Simulation summary

When Cu substituting for Zn (next to 1 S and 3 Se) in MgZnSSe [Cm] (1 in 8) is calculated with AM05 (remark: doubtful: it includes the strain energy of another functional's geometry), the substitution energy is 1.8 eV. When a Pd_Ga^{0} center (4-fold site) in tetragonal Y2Pd4Ga3Ge [P-4m2] (relative to the pure elements, supercell of 30 atoms) is calculated with r²SCAN, the formation energy is 0.5 eV. When Sb substituting for Ta in Ba2LaTaO6 [R-3] (1 in 4) is calculated with rSCAN (remark: doubtful: it includes the strain energy of another functional's geometry), the substitution energy is 4.9 eV. We ran r²SCAN on the (10-10) surface of AgAlSe2 [R-3m] (5.4 Å film) and found that its mean distance to the nearest neighbour is 2.498 Å, its distance between the film's outermost nuclei is 6.215 Å and its shortest distance between two atoms is 2.437 Å.